Calculated properties

Q: What does r²SCAN on r²SCAN+rVV10 geometries give for an Al atom (in C2H6Al; bonded to 2 C, and to 2 Si and 2 Ti of the surface) of reacted AlHMe2 (split into C2H6Al (on Si and Ti) and H (on Si and Ti)) on bare (001) surface of C54-TiSi<sub>2</sub> (at a coverage of 0.64/nm²) (remark: the thin slab distorts; the surface is metastable, as it has a lower form; other products may be lower)?
A: The ground-state QTAIM charge of Al is 2.10 e, the Bader charge on core-ionised Al, counting the hole's positive charge is 1.04 e and the Bader electrons gained by the adsorbate upon core-hole creation (overestimates the charge transfer) is 1.73.

Q: What does r²SCAN-D4//rev-vdW-DF2 give for solid gallium acetylacetonate (Ga(acac)3) (molecular crystal, sp. gr. P21/c, Z(primitive) = 4, assumed isotypic with the Al analogue) (remark: the same calculation in rev-vdW-DF2 missed its lab check on differences between like compounds; melting and decomposition are ignored; this method overstates metal-organics' vapor pressures, on average over tenfold; a very soft mode may overstate the entropy and pressure)?
A: The log10 of the 25 °C saturation vapor pressure in Pa is -2.4 and the log10 of the 75 °C saturation vapor pressure in Pa is 0.9.

Task: estimate the PBEsol result for N-site Cl at the Σ5 (210)[001] symmetric tilt grain boundary of cubic rock-salt TiN (area per solute atom of 0.80 nm²) (remark: not checked against measurements).
Answer: Rice-Wang embrittlement energy per solute atom, signed negative for embrittlers and positive for cohesion enhancers, solute at its lowest-energy site on either fracture surface -2.28 eV

Task: estimate the HISS result for interstitial potassium near the Si(001)/SiO<sub>2</sub> interface (model 2) (0.4 Å into the amorphous SiO2 from interface 1, bonded to 6 O at charge +1) (remark: one site in one model; shallow levels aren't counted).
Answer: stable charge state throughout the Si band gap 1 e

Task: estimate the r2SCAN result for an O atom (bonded to 1 Ga and 2 Zn; 3.99 Å from the defect) at interstitial H (charge +1; as a hydroxyl; nearest metals Zn at 2.4 Å, Zn at 2.4 Å, Zn at 2.6 Å, Ga at 2.8 Å and Zn at 2.8 Å) in amorphous In-Ga-Zn oxide (In:Ga:Zn = 1:3:6) (remark: such values missed their lab check; a learned potential made the glass; includes a lasting rearrangement of the glass; the sign means little, as η is near 1).
Answer: ¹⁷O quadrupolar coupling constant C_Q 4.37 MHz and asymmetry parameter of the nuclear quadrupole interaction 0.96

Q: What does LAK on r²SCAN geometries give for a Ga atom (neighbours O at 1.82, 1.86, 1.90 and 1.94 Å; nearest metal Ga at 2.94 Å; 2.2 Å from the defect) at an O vacancy (charge +2; the missing O was bonded to 3 Ga; nearest metals Ga at 2.2 Å, Ga at 2.3 Å, Ga at 2.4 Å, Ga at 2.9 Å and Ga at 3.3 Å) in amorphous gallium zinc oxide with an atomic Ga:Zn ratio of 5:1 (remark: such values missed their lab check; a learned potential made the glass)?
A: The ⁷¹Ga C_Q is -23.4 MHz and the asymmetry parameter of the nuclear quadrupole interaction is 0.25.

Q: What does LAK on r²SCAN geometries give for an O atom (bonded to 1 In and 2 Zn; 3.78 Å from the defect) at two interstitial H from a split H2 (charge 0; as one H on metal and a hydroxyl; the metals nearest to either H are Zn at 1.6 Å, Zn at 2.4 Å, Zn at 2.4 Å, Zn at 2.5 Å and In at 2.6 Å) in amorphous indium zinc oxide with an atomic In:Zn ratio of 1:2 (remark: such values missed their lab check; a learned potential made the glass)?
A: The ¹⁷O quadrupolar coupling constant C_Q is 4.27 MHz.

Q: What does LC-ωPBE-D3(BJ)/SMD//B3LYP-D4 give for aqueous etching of the B–O linkage of the cluster B(OH)F-OSi(OH)<sub>3</sub>, modelling borosilicate glass, by HF in combination with HCl (3 extra explicit H2O, [preassociated etchant] = 1 M, associative mechanism) (remark: this method missed its lab check; rough, as its top isn't a saddle)?
A: The largest free energy barrier at 25 °C measured from the reactants or any preceding on- or off-pathway minimum is 40.3 kJ/mol and the log₁₀(k<sub>TST</sub>/s⁻¹) per bond (25 °C, [preassociated etchant] = 1 M) is 5.7.

Q: What does optB88-vdW//rev-vdW-DF2 give for the reaction Al(CH3CH(CH2)CH3)3* → Al(CH3CH(CH2)CH3)2* + CH3CH(CH2)CH3* on Al-terminated RuAl(100) precovered with 1.2 chd per nm² (1.61 nm² cell, chd: 1,3-cyclohexadiene) (remark: the same calculation in rev-vdW-DF2 missed its lab check on clean surfaces' barriers; the path may rise further; only an estimate, as no saddle converged)?
A: The intrinsic activation energy of the surface step, from the adsorbed reactant is 0.09 eV.

Task: estimate the r2SCAN result for an O atom (bonded to 3 In and 1 Zn; 3.65 Å from the defect) (the lower in shift of 2 such) at interstitial H (charge -1; as a hydroxyl; nearest metals Zn at 2.5 Å, In at 2.5 Å, Zn at 2.5 Å, In at 2.9 Å and Zn at 3.1 Å) in amorphous indium zinc oxide with an atomic In:Zn ratio of 2:1 (remark: not checked against measurements; a learned potential made the glass; it may ionize in a larger cell; metals trap two of the electrons, and in HSE06 such forms are almost never as stable as charge +1; without the cell's charged background, about 0.2 eV higher per unit of positive charge; with the core hole its sign may differ).
Answer: initial-state chemical shift of the O 1s binding energy from its mean in the defect-free film 0.09 eV and initial-state O 1s core-level binding energy shift relative to the same atom in the defect-free structure 0.01 eV

Q: What does r2SCAN give for an O atom (bonded to 2 Ga and 2 Zn; 3.69 Å from the defect) at an O vacancy (charge 0; the missing O was bonded to 3 Ga; nearest metals Ga at 1.4 Å, Ga at 1.6 Å, Ga at 2.0 Å, Zn at 3.4 Å and Ga at 3.5 Å) in amorphous gallium zinc oxide with an atomic Ga:Zn ratio of 2:1 (remark: such values missed their lab check; a learned potential made the glass)?
A: The ¹⁷O quadrupolar coupling constant C_Q is -4.13 MHz and the asymmetry parameter of the nuclear quadrupole interaction is 0.61.

Q: What does DD-r²SCAN give for Nb on C's site in C in Fd-3m (net spin 0 μB at charge +1 and 1 μB at charge 0) (remark: such values missed their lab check)?
A: The vertical PL energy, conduction band electron captured by the defect at q = +1 is 2.24 eV, the E<sub>opt</sub> (vertical), electron photoionization to the conduction band from charge 0 is 3.59 eV, the vertical emission energy for recombination of a valence band hole with the defect in charge state 0 is 2.00 eV and the vertical optical transition energy for hole ionization at q = +1 is 3.34 eV.

Q: What does harmonic transition-state theory on optB88-vdW//rev-vdW-DF2 give for the Si<sub>3</sub>H<sub>8</sub> + F → SiH<sub>3</sub>SiH<sub>2</sub>SiH<sub>2</sub> + HF reaction with all species adsorbed on Si/Ti-terminated Ti<sub>5</sub>Si<sub>3</sub>(0001) (remark: the same calculation in rev-vdW-DF2 missed its lab check on barriers; the program warned about an electronic state; an adsorbate has partly split; a much lower path may exist; only an estimate, as no saddle converged)?
A: The log10 k<sub>b</sub> (s⁻¹ per site, unit coverages) at 300 °C is 7.7.

Q: What does HISS give for a Fe<sub>Zr</sub> center in monoclinic zirconium oxide in P2<sub>1</sub>/c, monoclinic (total spin moment of 4 μB in the 0 charge state and 5 μB in the -1 charge state) (remark: the spin is unsure; this method missed its lab check)?
A: The transition level ε(0/−) measured from the VBM is 0.93 eV and the transition level ε(0/−) measured down from the CBM is 5.21 eV.

Task: estimate the PBE0-D3(BJ)/SMD//B3LYP-D4 result for wet-chemical scission of the gallium silicate model compound SiF<sub>3</sub>–OGa(OH)<sub>2</sub>(H<sub>2</sub>O) at its Si–O linkage by F⁻ in aqueous medium (3 additional explicit water molecules, 1 M etchant, associative mechanism) (remark: this method missed its lab check; includes the metal's uptake of water; the metal may hold too few waters; forms with a further bridge, which can be much lower, were left out).
Answer: Gibbs energy of the third reaction intermediate (adduct) minus the summed Gibbs energies of the individual reactants at 25 °C -28.9 kJ/mol, free energy of the H-transfer transition state TS4 relative to the isolated reactants at 25 °C -22.2 kJ/mol, ΔG for forming the fourth intermediate, an adduct, from the isolated reactants at 25 °C -24.3 kJ/mol, ΔG(TS5, Si-O breaking) at 25 °C relative to separated reactants -3.0 kJ/mol and free energy of the product complex with respect to the isolated reactants at 25 °C -20.5 kJ/mol

Q: What does r2SCAN give for an O atom (bonded to 2 Ga and 1 Zn; 2.66 Å from the defect) at an O vacancy (charge 0; the missing O was bonded to 2 Ga and 1 Zn; nearest metals Ga at 1.6 Å, Zn at 1.7 Å, Ga at 2.2 Å, Ga at 2.6 Å and In at 3.3 Å) in amorphous In-Ga-Zn-O (In:Ga:Zn = 1:4:1) (remark: such values missed their lab check; a learned potential made the glass)?
A: The ¹⁷O quadrupolar coupling constant C_Q is 5.62 MHz and the asymmetry parameter of the nuclear quadrupole interaction is 0.46.

Task: estimate the r2SCAN result for the H<sub>i</sub>–Vac<sub>Zr</sub> pair in zircon (ZrSiO<sub>4</sub>) (charge state -1).
Answer: q<sub>Bader</sub>(O) for one atom 1.5 Å from the defect center -1.50 e, O Bader charge averaged over 2 atoms located 2.1 Å from the center of the defect -1.46 e, O QTAIM charge (single atom, 2.4 Å from the defect centre, lower-valued of 2 site types there) -1.45 e, Bader charge on a single O atom at 2.4 Å from the defect centre, the higher of 2 distinct values there -0.79 e, q<sub>Bader</sub>(O) for one atom 2.6 Å from the defect center -1.46 e and q<sub>Bader</sub>(Si) for one atom 2.8 Å from the defect center 3.19 e

Task: estimate the HSE06 on r²SCAN geometries result for an O atom (bonded to 3 In; 3.66 Å from the defect) at an O vacancy with one H 2.5 Å away (charge -1; as H on metal; the missing O was bonded to 3 In; the metals nearest to the vacant site are In at 1.7 Å, In at 2.0 Å, In at 2.5 Å, In at 3.3 Å and In at 4.0 Å) in In<sub>2</sub>O<sub>3</sub> with an amorphous structure (remark: such values missed their lab check; a learned potential made the glass; it may ionize in a larger cell; metals trap two of the electrons, and in HSE06 such forms are almost never as stable as charge +1).
Answer: ¹⁷O quadrupolar coupling constant C_Q 4.53 MHz

Task: estimate the r²SCAN-D4/SMD//B3LYP-D4 result for the aqueous oxidation of the Si-H bond of Si-H at a corner of a ten-atom cage cut from silicon and capped with H, as on a (111) face (a cluster model of silicon) by H2O2 with F⁻ (+3 explicit H2O, [preassociated etchant] = 1 M, stepwise oxidation) (remark: this method missed its lab check; the change with temperature is unreliable).
Answer: log₁₀(k<sub>TST</sub>/s⁻¹) per bond (80 °C, [preassociated etchant] = 1 M) -0.7

Task: estimate the LAK on r²SCAN geometries result for a Ga atom (bonded to 5 O; 3.73 Å from the defect) at interstitial H (charge -1; as a hydroxyl; nearest metals Ga at 2.3 Å, In at 2.7 Å, In at 2.8 Å, In at 3.1 Å and Ga at 3.2 Å) in amorphous In-Ga-Zn oxide (In:Ga:Zn = 2:3:1) (remark: such values missed their lab check; a learned potential made the glass; it may ionize in a larger cell; metals trap two of the electrons, and in HSE06 such forms are almost never as stable as charge +1).
Answer: ⁷¹Ga C_Q -5.7 MHz

Q: What does PW6B95-D3(BJ)//ωB97X-D3(BJ) give for gaseous Co(NH2)2Cl2 (remark: a ground state's spin is unsure)?
A: The energy of the quartet relative to the sextet is 1.0 kJ/mol and the energy of the doublet relative to the sextet is 27.6 kJ/mol.

Q: What does LAK on r²SCAN geometries give for an In atom (with a share of the trapped electrons; neighbours O at 2.14, 2.16, 2.24 and 2.30 Å; nearest metal In at 2.91 Å; 1.85 Å from the defect) at an O vacancy with one H 3.4 Å away (charge -1; as H on metal; the missing O was bonded to 2 In, 1 Ga and 1 Zn; the metals nearest to the vacant site are In at 1.9 Å, In at 1.9 Å, In at 2.5 Å, Zn at 2.5 Å and Ga at 3.3 Å) in amorphous In-Ga-Zn-O (In:Ga:Zn = 3:1:1) (remark: such values missed their lab check, which had only other elements; a learned potential made the glass; metals trap two of the electrons, and in HSE06 such forms are almost never as stable as charge +1; the sign means little, as η is near 1)?
A: The ¹¹⁵In nuclear quadrupole coupling constant (C_Q) is -202 MHz and the asymmetry parameter of the nuclear quadrupole interaction is 0.99.

Q: What does DD-PBE0 on HSE06 geometries give for Fe on Ga's site in β-Ga2O3 in C2/m (charge -1, spin 2, on the Ga site with 6 O at a mean 2.00 Å, about Cs symmetry, nucleus: O with 2 Ga at 1.81 Å and 1 Fe at 2.01 Å, 2.01 Å from the atom with the most spin)?
A: The isotropic ¹⁷O hyperfine constant A<sub>iso</sub> is -13.3 MHz, the anisotropic ¹⁷O hyperfine coupling constant b (A∥ = a + 2b) is -1.19 MHz, the ¹⁷O C<sub>Q</sub> is 5.89 MHz and the atomic spin population (Voronoi partitioning) is 0.058 electrons.

Task: estimate the r2SCAN result for an In atom (bonded to 5 O and 1 H; to 5 O without the defect; 2.15 Å from the defect) at an O vacancy with one H 3.5 Å away (charge -1; as H on metal; the missing O was bonded to 1 In, 1 Ga and 1 Zn; the metals nearest to the vacant site are Zn at 1.7 Å, In at 1.9 Å, In at 2.4 Å, Zn at 3.3 Å and In at 3.4 Å) in amorphous In-Ga-Zn-O (In:Ga:Zn = 2:1:2) (remark: not checked against measurements; a learned potential made the glass; it may ionize in a larger cell; metals trap two of the electrons, and in HSE06 such forms are almost never as stable as charge +1; without the cell's charged background, about 0.2 eV higher per unit of positive charge; with the core hole its sign may differ).
Answer: initial-state chemical shift of the In 1s binding energy from its mean in the defect-free film 0.10 eV and initial-state In 1s core-level binding energy shift relative to the same atom in the defect-free structure 0.31 eV

Task: estimate the HSE06-D3(BJ)//r²SCAN+rVV10 result for the etch step (*Ge)(*Si)(*SiH)GeH + H2O(g) → (*Ge)(*SiH)GeH(OH) + *SiH (H2O breaking the Ge-Si back bond) on H/Si<sub>0.5</sub>Ge<sub>0.5</sub>(100)-(2×1) at a coverage of one H on each dimer atom (Ge bound before reaction to one H (1.54 Å), two Si (2.40 and 2.46 Å) and another Ge (2.44 Å), of which the 2.40 Å bond breaks, 1.22 nm² in-plane cell) (remark: r2SCAN+rVV10 missed its lab check on barriers; one random arrangement of the alloy).
Answer: activation energy from the adsorbed state 1.91 eV, ΔE‡ measured from the separated reactants 1.68 eV, reverse activation energy 0.93 eV and overall reaction barrier, taken as the greatest climb from any state to one after it 1.91 eV

Q: What does HSE06 give for V_O defect in the interface region of a-HfO<sub>2</sub> on a-Al<sub>2</sub>O<sub>3</sub> (interface 1, depth 0.9 Å into a-Al<sub>2</sub>O<sub>3</sub>, CN(Al) = 2, CN(Hf) = 1) (remark: one site in one model; a metastable level; this method missed its lab check)?
A: The vertical charge transition level above the VBM of amorphous HfO<sub>2</sub> (charge +1 → 0) is 4.63 eV, the relaxation energy after the vertical transition from charge +1 to 0 is 1.26 eV, the vertical charge transition level above the VBM of amorphous HfO<sub>2</sub> (charge 0 → +1) is 1.96 eV, the relaxation energy after the vertical transition from charge 0 to +1 is 1.40 eV and the configuration-coordinate difference ΔQ between the +1 and 0 charge states is 3.7 amu^½ Å.

Q: What does HSE06 give for a Mn<sub>i</sub> center in tetragonal hafnium dioxide (remark: this charge state isn't settled)?
A: The r<sub>min</sub>(Mn–O), charge state q = +7 is 1.80 Å, the r<sub>min</sub>(Mn–O), charge state q = +6 is 1.81 Å, the r<sub>min</sub>(Mn–O), charge state q = +4 is 1.84 Å, the r<sub>min</sub>(Mn–O), charge state q = +3 is 1.85 Å, the r<sub>min</sub>(Mn–O), charge state q = +2 is 2.08 Å and the r<sub>min</sub>(Mn–O), charge state q = +1 is 2.16 Å.

Q: What does HSE06 give for the Al<sub>Ge</sub>–Al<sub>Ge</sub> pair in alpha-quartz germanium oxide in P3<sub>1</sub>21, trigonal (charge -1, spin 1/2, about C1 symmetry, nucleus: Ge with 4 O at 1.70 to 1.75 Å, 4.35 Å from the atom with the most spin) (remark: the isotropic part lacks core polarization)?
A: The germanium-73 hyperfine tensor eigenvalue closest to zero is 0.50 MHz, the intermediate-magnitude principal value of the ⁷³Ge hyperfine tensor is 0.60 MHz and the germanium-73 hyperfine interaction along the principal axis of strongest coupling is 0.62 MHz.

Task: estimate the RPBE//rev-vdW-DF2 result for the reaction Co(tmeda)Cl2* → Co(tmeda)Cl* + Cl* on Co(0001) (tmeda: tetramethylethylenediamine) (remark: this method puts whole depositions too far uphill; a bond is so stretched that an adsorbate may be little more than its pieces; a pose with a barely broken bond is lower).
Answer: ΔE of reaction with adsorbates at infinite separation -0.02 eV

Task: estimate the HSE06-D3(BJ)//r²SCAN+rVV10 with a ωB97M-V cluster correction result for the etch step (*O)3Si(SH) + HCl(g) → (*O)3SiCl + H2S(g) (HCl replacing SH) on α-cristobalite SiO<sub>2</sub>(101) at a single-silanol coverage of 4.9 groups/nm² (supercell cross-section 1.63 nm²) (remark: r2SCAN+rVV10 missed its lab check on barriers; a higher saddle may lie on the way; a lower path may exist; the saddle covers only a later part of the step).
Answer: activation energy from the adsorbed state 1.39 eV and max(E<sub>later</sub> − E<sub>earlier</sub>) over all pairs of states on the reaction pathway, desorption included 1.39 eV

Q: What does HSE06 on r²SCAN geometries give for a Zn atom (bonded to 3 O; to 4 O without the defect; 3.14 Å from the defect) at an O vacancy holding one H (charge -1; as H on metal; the missing O was bonded to 1 Ga and 2 Zn; nearest metals Ga at 1.5 Å, Zn at 1.5 Å, Zn at 1.9 Å, Zn at 3.1 Å and Zn at 3.2 Å) in amorphous gallium zinc oxide with an atomic Ga:Zn ratio of 1:5 (remark: such values missed their lab check; a learned potential made the glass; it may ionize in a larger cell; metals trap two of the electrons, and in HSE06 such forms are almost never as stable as charge +1)?
A: The ⁶⁷Zn quadrupolar coupling constant C_Q is 47.9 MHz.

Task: estimate the ωB97M-V//ωB97X-D3(BJ) result for the gas-phase dissociative ionization e⁻ + TiCl3(hfac) → TiCl2(hfac)⁺ + Cl + 2 e⁻ (hfac: hexafluoroacetylacetonato) (remark: not checked against measurements).
Answer: thermodynamic threshold (T = 0 K) 10.85 eV